Zr dopant on the Al sublattice at the (213̄0)-plane 180° domain wall in wurtzite AlN, IDB* structure, kink-kink separation 2.5 cells, kink-mediated wall motion using the existing kinks, defect charge state q = +1, areal density 1/(123 Å²) on the wall | r2SCAN+rVV10 | shortest bond of Zr (at its best place at the wall): 2.02 Å | Bader charge of Zr (at its best place at the wall): 2.32 e | shortest bond of Zr (in its preferred domain): 2.04 Å | Bader charge of Zr (in its preferred domain): 2.31 e